- monoclinic HfO<sub>2</sub>(-111) hydroxylated to 2.3 bridged and 2.3 terminal OH groups/nm², surface Hf atom (bonded to 6 O, and to O of the adsorbate; 1.6 Å below the adsorbate-free surface's top heavy atom; one of 2 alike) beside the adsorbed product of the step O-H* + VO(OiPr)3 → O-VO(OiPr)2* + iPrOH, adsorbate coverage of 0.76 per nm²: r2SCAN ΔSCF on r2SCAN+rVV10 geometries (remark: its lab check passed, but had no case like this; the product may have lower forms; less sure for a transition metal in a compound) hafnium 4f7/2 core-electron binding energy shift (ΔCEBE) from the same level in the substrate 0.14 eV, ΔBE_initial(Hf 4f7/2) vs. substrate peak 0.05 eV, final-state relaxation term in BE(Hf 4f7/2) − BE(substrate Hf 4f7/2) 0.09 eV